First-principles data

According to hybrid DFT (HSE06), In on Ga's site next to Mn on Ga's site in wurtzite GaN (P63mc) (charge -1, spin 5/2, about Cs symmetry, nucleus: Ga with 4 N at 1.90 to 1.96 Å, 3.16 Å from the atom with the most spin, mean of 2 alike) (remark: the isotropic part lacks core polarization) has a smallest-magnitude principal value of the ⁶⁹Ga hyperfine tensor of 6.99 MHz, a gallium-69 hyperfine parameter along the principal axis of second-strongest coupling of 7.87 MHz and a ⁶⁹Ga principal hyperfine coupling constant (largest in magnitude) of 9.10 MHz.